## lutetium carbodiimide (Lu$_{2}$(CN$_{2}$)$_{3}$) (R32)
DFT-r2SCAN results
density: 4.68 g/cm³
energy above competing phases: 47 meV/atom
cohesive energy: 6.35 eV/atom